Simulation summary

r2SCAN on HSE06 geometries predicts that a manganese atom occupying a gallium lattice site adjacent to a vacancy on the gallium sublattice in hexagonal gallium mononitride (charge state +2, total spin 5/2, point group approx. Cs) (remark: a state with opposed spins is lower; the ground state is unsure) has a total spin population on the Ga atoms of 0.07 electrons, a total spin population on the Mn atoms of 1.96 electrons and a total spin population on the N atoms of 2.97 electrons. DD-PBE0 on HSE06 geometries gives a zinc atom occupying a gallium lattice site adjacent to the hydrogen interstitial in zinc-blende gallium monophosphide (F$\bar{4}$3m) (charge state -1, total spin 1/2, point group approx. Cs) (remark: this charge is never the stable one) a total spin population on the Ga atoms of 0.41 electrons, a total spin population on the H atoms of 0.20 electrons, a total spin population on the P atoms of 0.36 electrons and a total spin population on the Zn atoms of 0.03 electrons.